Simulation summary

We ran LAK on r²SCAN geometries on InAlP₂:Cd (P-4m2, [Cd] = 6.8×10²⁰ cm⁻³, 6.25% of Al sites) (atomically ordered alloy, neutral dopants on a regular lattice, r2SCAN cell of the dopant-free crystal, SOC off) (remark: not checked against measurements) and found that its energy of the conduction valley at 0.21 of the way from Γ to Z relative to the band edge (undoped host) is 0.137 eV, its change on doping in the energy of the conduction valley at 0.21 of the way from Γ to Z relative to the band edge is -0.013 eV, its energy of the conduction valley at R relative to the band edge (undoped host) is 0.323 eV and its change on doping in the energy of the conduction valley at R relative to the band edge is -0.029 eV.

When InAlP₂:Zn (P-4m2, [Zn] = 3.4×10²⁰ cm⁻³, 3.12% of Al sites) (atomically ordered alloy, neutral dopants on a regular lattice, r2SCAN cell of the dopant-free crystal, SOC off) is calculated with r²SCAN (remark: not checked against measurements), the energy of the conduction valley at 0.21 of the way from Γ to Z relative to the band edge (undoped host) is 0.134 eV, the change on doping in the energy of the conduction valley at 0.21 of the way from Γ to Z relative to the band edge is -0.007 eV, the energy of the conduction valley at R relative to the band edge (undoped host) is 0.267 eV and the change on doping in the energy of the conduction valley at R relative to the band edge is -0.013 eV.

We ran LAK on r²SCAN geometries on InAlP2 (P-4m2) with Be on 6.25% of the Al sites (6.8×10²⁰ cm⁻³) (ordered alloy, periodic array of neutral dopants, at the undoped r2SCAN lattice, no spin-orbit coupling) (remark: not checked against measurements) and found that its energy of the conduction valley at 0.21 of the way from Γ to Z relative to the band edge (undoped host) is 0.137 eV, its change on doping in the energy of the conduction valley at 0.21 of the way from Γ to Z relative to the band edge is -0.010 eV, its energy of the conduction valley at R relative to the band edge (undoped host) is 0.323 eV and its change on doping in the energy of the conduction valley at R relative to the band edge is -0.036 eV.

We ran LAK on r²SCAN geometries on InAlP2 (P-4m2) with Be on 3.12% of the Al sites (3.4×10²⁰ cm⁻³) (ordered alloy, periodic array of neutral dopants, at the undoped r2SCAN lattice, no spin-orbit coupling) (remark: not checked against measurements) and found that its energy of the conduction valley at 0.21 of the way from Γ to Z relative to the band edge (undoped host) is 0.137 eV, its change on doping in the energy of the conduction valley at 0.21 of the way from Γ to Z relative to the band edge is -0.006 eV, its energy of the conduction valley at R relative to the band edge (undoped host) is 0.323 eV and its change on doping in the energy of the conduction valley at R relative to the band edge is -0.018 eV.